We ran PBE on YInAlN3 in P3m1 and found that its E_f is -0.70 eV/atom.
When Sc4InN5 in Immm (+2.4% uniaxial strain along [001]) is calculated with r2SCAN, the electron effective mass m* is 0.34 m_0.
We ran PBEsol on Fe₃Sn in Fm3̄m, no. 225 and found that its E_f is 0.04 eV/atom.
When α-lithium oxide (+2.4% isotropic strain within the (001) plane) is calculated with GW (G0W0@PBE), the computed Eg^dir is 7.206 eV.
We ran PET-OMAD-S (machine-learned potential) on AlIn₄Sb₅ in Imm2, no. 44 (+1.12% [100]/[001] shear strain) and found that its strain energy per atom is 0.375 meV per atom and its tangential stress is 0.318 GPa.
When OPb₆ in P3̄1c, no. 163 (-3% isotropic strain within the (0001) plane) is calculated with TPSS, the N(E) within ~0.4 eV of EF is 0.426 states/eV per atom and the ⟨σ∥⟩ (tension positive) is -2.149 GPa.
When GaIn in R3̄m, no. 166 is calculated with PET-OMAD-S (machine-learned potential) (remark: doubtful: it relaxed to a cell whose proportions differ from the given one's by over 8%), the V/N is 22.1 Å3/atom.
When B₂CFe₂Lu in I4/mmm, no. 139 is calculated with PBEsol, the mean ρ0 × λ over crystal directions is 13.20 10⁻¹⁶ Ω m², the basal-plane ρλ is 12.56 10⁻¹⁶ Ω m² and the ρ × λ parallel to the c axis is 14.69 10⁻¹⁶ Ω m².